DFT results

Task: estimate the r2SCAN on HSE06 geometries result for a Ga-on-As antisite complexed with a Zn-for-Ga substitution in GaAs (charge 0, spin 1/2, about Cs symmetry, nucleus: As with 4 Ga at 2.46 to 2.48 Å, 3.77 Å from the atom with the most spin, mean of 2 alike) (remark: probably depends on the cell's size).
Answer: CQ(⁷⁵As) 21.2 MHz and spin density integrated over the atom's Voronoi cell 0.029 electrons